Calculated properties

r2SCAN predicts that Cr2U2C3 (space group #12) has an imaginary part of the interband dielectric function averaged over 800–2500 nm of 53.3, a ⟨σ_abs⟩/V over the 700–1350 nm band for a small sphere in H₂O of 4.1 μm² per μm³ and a ⟨σ_abs⟩/V over the 400–700 nm band for a small sphere in H₂O of 12.4 μm² per μm³.